DFT results

* Mg3Lu4Al (P4/mmm): r2SCAN elastic tensor component C$_{33}$ 68.19 GPa, elastic tensor component C$_{44}$ 62.75 GPa, Poisson's ratio (Hill) 0.233, polycrystalline longitudinal elastic wave velocity v$_l$ 3.821 km/s, polycrystalline transverse sound velocity 2.254 km/s, Debye temperature Θ$_D$ from the average sound velocity 256.0 K